Simulation summary

At the DFT (PBEsol) level, β-Cu2HgI4 (space group I-42m) (-1.2% biaxial strain in the (100) plane) shows a m_e* of 0.16 m_e.
At the GLLB-SC level, a two-dimensional structure of As2Te3 (in-plane strain: +2.4%, biaxial) shows a m_e* of 0.12 m_e.
At the DFT (PBEsol) level, ordered Sc0.5In0.5N (space group P4/mmm, No. 123) shows a m_e* of 0.12 m_e.
According to optB88-vdW, Al4PAs3 (space group R3m) has a m_e* of 0.33 m_e.
At the SCAN level, cubic InP (space group F-43m, No. 216) shows a m_e* of 0.06 m_e. Experiment gives it an electron mass of 0.08 m_e (cubic).
According to optB88-vdW, TiSi3O8 (space group P3m1, No. 156) (remark: doubtful) has a m_e* of 4.59 m_e.
At the vdW-DF2 level, SnAl2Ga2O8 (space group C2/m, No. 12) shows a m_e* of 0.33 m_e.
According to DFT (PBE), Bi2BAlO6 (space group P4/mmm, No. 123) has a m_e* of 0.12 m_e.